{"compound": "(101) face of α-cristobalite (SiO2) bearing 4.9 single silanols (≡Si–OH) per square nanometre", "system": "reaction O-SiH2(NHtBu)* + NH3 → O-SiH(NH2)(NHtBu)* + H2 (co-reactant's ligand exchange; following O-H* + SiH2(NHtBu)2 → O-SiH2(NHtBu)* + tBuNH2; the grafted Si is bonded to one O of the surface), 1.63 nm² cell", "method": "transition-state theory on r2SCAN+rVV10", "remark": "this method missed its lab check on barriers; a higher saddle may lie on the way", "log10 of the pseudo-first-order rate constant (s⁻¹) for reaction of a free site with the gas at 1 Torr and 100 °C": -10.0, "log10 of the pseudo-first-order rate constant (s⁻¹) for reaction of a free site with the gas at 1 Torr and 200 °C": -7.7, "log10 of the pseudo-first-order rate constant (s⁻¹) for reaction of a free site with the gas at 1 Torr and 300 °C": -6.2, "log10 of the pseudo-first-order rate constant (s⁻¹) for reaction of a free site with the gas at 1 Torr and 400 °C": -5.2, "log10 k for the surface reaction of the adsorbed reactant (k in s⁻¹, 100 °C)": -7.9, "log10 k for the surface reaction of the adsorbed reactant (k in s⁻¹, 200 °C)": -4.0}
{"compound": "mono-Cl-terminated Si(100)-(2×1) (one Cl bonded to each dimer atom)", "system": "etch step (*Si)SiCl3 + Br(g) → *Si• + SiBrCl3(g) (Br• breaking the last Si-Si back bond; once the site has reacted with 2 Cl2), 1.18 nm² cell", "method": "transition-state theory on RPBE//r2SCAN+rVV10", "remark": "r2SCAN+rVV10 missed its lab check on barriers; a lower path may exist; includes the strain of a crowded layer; semilocal DFT tends to lower or remove radicals' barriers; without the halogen atom's spin-orbit coupling", "log10 of the rate of passing over the activation barrier in s⁻¹ per available site, gas reactant at 1 Torr, 25 °C": -5.9, "log10 of the rate of passing over the activation barrier in s⁻¹ per available site, gas reactant at 1 Torr, 250 °C": -1.5, "log10 of the rate of passing over the activation barrier in s⁻¹ per available site, gas reactant at 1 Torr, 600 °C": 0.9}
{"compound": "H-covered Ge(111) with one adatom bound to each topmost Ge", "system": "etch step (*Ge)GeCl3 + HCl(g) → *GeH + GeCl4(g) (HCl breaking the last Ge-Ge back bond), 1.25 nm² cell", "method": "transition-state theory on HSE06-D3(BJ)//r2SCAN+rVV10 with a ωB97M-V cluster correction", "remark": "r2SCAN+rVV10 missed its lab check on barriers", "log₁₀[r(1 Torr, 25 °C)/s⁻¹] for reaction from the gas phase (r per free site)": -36.2, "log₁₀[r(1 Torr, 250 °C)/s⁻¹] for reaction from the gas phase (r per free site)": -19.5, "log₁₀[r(1 Torr, 600 °C)/s⁻¹] for reaction from the gas phase (r per free site)": -10.5, "log₁₀ of the surface reaction rate constant k (s⁻¹) from the adsorbed state at 25 °C": -30.8, "log₁₀ of the surface reaction rate constant k (s⁻¹) from the adsorbed state at 250 °C": -12.6}